## Hf2IrB2 (P4/mbm)
r²SCAN results
Hf 5d projected DOS at the Fermi level (states/eV per Hf atom): 0.48
Ir 5d projected DOS at the Fermi level (states/eV per Ir atom): 0.37
B 2p projected DOS at the Fermi level (states/eV per B atom): 0.11